Calculated properties

trigonal Ta<sub>2</sub>N (P-31m), Be interstitial migration | DFT-r2SCAN | net atomic charge of Be from Bader analysis, lowest-energy state: 0.53 e | magnetic moment of Be in the lowest-energy state: 0 μ_B | relaxation volume in the lowest-energy state: 7.5 Å^3 | nearest beryllium-tantalum separation in the lowest-energy state: 2.23 Å | nearest beryllium-nitrogen separation in the lowest-energy state: 2.57 Å